First-principles data

We ran HSE06+D3(BJ) on CH8N4O4Se in P-1 and found that its calculated band-gap energy is 6.07 eV.

We ran SevenNet-0 (machine-learned potential) on Cu9Mn2Sb in P4/mmm and found that its C44 is 33.74 GPa, its polycrystalline Poisson's ratio ν (Hill average) is 0.377, its aggregate compressional wave velocity V_P is 3.994 km/s, its aggregate shear-wave velocity V_S is 1.775 km/s and its Debye temperature from elastic constants is 252.4 K.

We ran rVV10 on Ta2NiCl12 in P-1 (uniaxially strained by -1.2% along [100]) and found that its net spin moment is 0.13 μB/atom.

We ran rSCAN on K2CsAsO4 in I-42m (remark: doubtful: it includes the strain energy of another functional's geometry) and found that its formation enthalpy is -1.81 eV atom⁻¹.

We ran r2SCAN-L on Tl4HClBr2 in P2/m (fixed Cs4HClBr2 cell) (remark: doubtful) and found that its m_h* (harmonic average over directions) is 2.147 m₀.

When ordered Cd0.625Hg0.375S in P3m1 (P3m1-ordered, unlike-pair fraction 38%) is calculated with PET-OMat-S (machine-learned potential), the relative energy vs. the P3m1 ordering with 25% heteroatomic pairs is 0.381 meV per atom.

When In5AlSb6 in P31m is calculated with r2SCAN, the formation enthalpy is -0.24 eV atom⁻¹.

When USiS in P4/nmm is calculated with HSEsol, the average DOS within approximately ±0.2 eV of the Fermi level is 0.222 states/eV per atom, the spin polarisation near the Fermi level is 28.22 % and the largest single-site spin moment (m_max) is 1.854 Bohr magnetons.

When Sc2Y3SiTe5 in C2/m (ε_biax = +1.6% in the (010) plane) is calculated with PBEsol, the average DOS within approximately ±0.4 eV of the Fermi level is 0.307 states/eV per atom, the energy relative to the unstrained structure is 6.009 meV per atom and the half-trace of the in-plane stress tensor (compression negative) is 2.016 GPa.

We ran r2SCAN on Y2NiZn in P21/m (+0.8% uniaxial strain along [001]) and found that its V/N is 21.6 Å³/atom.

We ran r2SCAN+D3(BJ) on In7AlP8 in Amm2 and found that its total (electronic + ionic) dielectric constant is 12.0.

We ran r2SCAN-L on Na2SnMoN4 in I-4 and found that its m_h* (harmonic average over directions) is 2.023 m₀.